Simulation summary

Q: What does PBE give for a Ge₅Si(010) slab (space group Imm2) (hydrogen-terminated film, 18.2 Å thick)?
A: The E_surf with the bulk solid and H₂ molecules as reference states is 0.356 J/m2.